DFT results

[r²SCAN+rVV10] freestanding (112)-oriented tetragonal HfO2 (P42/nmc) thin film with a thickness of 8 cation layers, indexed with a = 3.6 Å, b = 3.6 Å, c = 5.2 Å, O adatoms in a peroxo configuration, 1 per 36 Å² cell on each face (remark: not checked against measurements; rough): energy of a triplet state above the singlet = 3.7 eV
[r²SCAN+rVV10] isolated slab with 6 metal-atom layers built from bulk P21/c ZrO2 in the (010) orientation, O adatoms bound as peroxide, 2 per 27 Å² on each surface (remark: not checked against measurements; rough): energy of a triplet state above the singlet = 4.1 eV